DFT results

LaRhIn in C2/m by r²SCAN -> absorption of a small sphere in water (400 to 700 nm) 17 μm²/μm³, absorption of a small sphere in water (700 to 1350 nm) 5.9 μm²/μm³
Fe5Si in P-3m1, no. 164 by r²SCAN -> width of hyperbolic range 0.00 eV, mean interband ε2 from 800 to 2500 nm 35
La6GeSe5 in C2/m, no. 12 by r²SCAN+rVV10 -> wavelength (dip in reflectance) 460 nm, reflectance (dip in reflectance) 19 %
Ta5Nb4Au in P4/mmm, no. 123 by r²SCAN -> interband ε2 (0.5 eV) 131, interband ε2 (0.75 eV) 73, interband ε2 (1 eV) 42, interband ε2 (1.25 eV) 35, interband ε2 (1.5 eV) 23, interband ε2 (2 eV) 14
YSn2Se4 in Cmcm, no. 63 by r²SCAN+rVV10 -> interband ε2 (3 eV) 12, interband ε2 (5 eV) 8.2
SrAgZn2Al in Imm2, no. 44 by r²SCAN -> field gradient Vzz (Al) -1.04 ×10²¹ V/m², field gradient's asymmetry (Al) 0.61, quadrupole coupling size (Al) 3.69 MHz, highest NQR line (Al) 1.04 MHz
C14H26N4O10 in P-1, no. 2 by r²SCAN+rVV10 shifted to the HSE06 gap -> refractive index at long wavelengths 1.67, electronic permittivity 2.78, refractive index at 589 nm 1.70, birefringence at long wavelengths 0.167, birefringence at 589 nm 0.190, Abbe number 30
Ca2MgIr4P3 in P-4m2, no. 115 by r²SCAN -> nearest neighbours (Ir–P) 2.24 Å, nearest neighbours (Mg–Ir) 2.53 Å, nearest neighbours (Ca–Ir) 3.03 Å